Task: estimate the HSE06 on r2SCAN geometries result for an O atom (bonded to 2 In, 1 Ga and 1 Zn; 3.72 Å from the defect) at interstitial H (charge -1; as H on metal; nearest metals Ga at 1.6 Å, Ga at 2.0 Å, Ga at 2.8 Å, Zn at 3.3 Å and In at 3.4 Å) in low-density a-InGaZnO4 model with ρ = 4.75 g·cm⁻³ (remark: such values missed their lab check; a learned potential made the glass; usually not the lowest form at this charge).
Answer: nuclear quadrupole coupling constant C_Q of ¹⁷O 1.28 MHz